HISS run on CaF2 (space group Fm-3m), La on Ca's site, net spin 0 μB at charge -1 and 1 μB at charge -2 finished: total mass-weighted distortion ΔQ (-1/-2) = 1.82 amu^½ Å, maximum ionic displacement between the -1 and -2 charge states = 0.12 angstrom
PBEsol ΔSCF on r2SCAN+rVV10 geometries run on (2×1)-reconstructed Si(100) surface with each dimer atom capped by one F, C atom (in C6H15O3Si; bonded to 2 H, O and C; one of 3 alike) of reacted Si(OEt)4 (split into C6H15FO3Si (with F from the slab, with no bond to the surface) and C2H5O (on Si)), adsorbate coverage of 0.85 per nm² (remark: not checked against measurements; other products may be lower) finished: C 1s binding energy shift relative to the C bonded to 2 H, O and C in Si(OEt)4 vapor = 0.01 eV
r2SCAN+rVV10 on rev-vdW-DF2 geometries run on bare (111)-oriented gold surface, ordered monolayer of the phosphonic acid C12H11O3P (R-PO(OH)2 → RPO3H* + ½ H2, R = biphenyl-4-yl), surface density 3.92 molecules per nm², 2 in each cell (remark: this kind of calculation missed its lab check; such changes were mostly too negative; without the herringbone reconstruction) finished: coating-induced work function change = -0.78 eV
rev-vdW-DF2 run on atomic Al adsorbed on Al/Rh-terminated RhAl(110) precovered with 15.8 Al per nm², cell cross-section 1.01 nm^2 (remark: this method missed its lab check on clean surfaces; the surface itself rearranges) finished: formation energy with solid elemental Al as reference = 0.55 eV, shift in adsorption energy vs. the clean surface (positive if weaker) = 1.15 eV